DFT results

Compound, Symmetry, Functional, Result
CsRh2As2, I4/mmm, r²SCAN, elastic tensor component C11 117 GPa; elastic tensor component C12 48.9 GPa; elastic tensor component C13 26.8 GPa; elastic tensor component C33 62.3 GPa; elastic tensor component C44 26.2 GPa; elastic tensor component C66 70.5 GPa
Ba2ZrGeO6, Fm-3m, r²SCAN, energy above hull (E_hull) 32 meV atom⁻¹; E_coh per atom 6.09 eV atom⁻¹; volumetric mass density 6.71 g/cc
MgRuP, P-62m, r²SCAN, "ε″ (interband, 3 eV) 12; ε″ (interband, 5 eV) 6.2"
Ho3Rh3Ga8, Immm, r²SCAN, shear elastic modulus 54.9 GPa; Young's modulus 141 GPa; Poisson ratio (ν) 0.28; volumetric mass density 9.17 g/cc; bulk modulus of elasticity 107 GPa; A^U 0.21
Y2O2Te, P63/mmc, r2SCAN shifted to the HSE06 gap, refractive index extrapolated to infinite wavelength 2.44; ε_inf 5.94; refractive index at 589 nm 2.60; long-wavelength Δn 0.096; birefringence at a wavelength of 589 nm 0.070; energy at which direct absorption first reaches 1 per micrometre 2.32 eV
CaFe2NpO6, P1, r2SCAN+U, number of electrons in occupied 3d states per Fe atom 6.1; Fe 3d-band center vs. VBM (occupied states) -3.70 eV; number of electrons in occupied 6d states per Np atom 1.7; Np 6d-band center vs. VBM (occupied states) -5.05 eV; number of electrons in occupied 5f states per Np atom 3.6; Np 5f-band center vs. VBM (occupied states) -2.76 eV
BaGdCl5, C2/c, r2SCAN+rVV10, electron effective mass for density of states calculations 36 m₀; conduction-band effective DOS at 300 K 5.4e+21 cm^-3; energy separation to the next conduction band of the same spin 0.00 eV; energy separation to the opposite-spin conduction band minimum 0.87 eV; hole effective mass mp* 1.4 m₀; density of states effective mass of holes 1.0 m₀
Y3RhPd2, P4/mmm, r²SCAN, "plasma frequency 5.63 eV; square root of the mean-square Fermi velocity 6.50 ×10⁵ m/s; bulk resistivity × electron mean free path 11.0 ×10⁻¹⁶ Ω m²; ωp,min 5.60 eV; largest principal value of ωp 5.68 eV; best-axis ρλ 10.5 ×10⁻¹⁶ Ω m²"